VFeNi2 in P4/mmm; r²SCAN; average atomic basin volume of vanadium from Bader analysis 9.5 Å^3; average atomic basin volume of iron from Bader analysis 11.5 Å^3; average atomic basin volume of nickel from Bader analysis 12.2 Å^3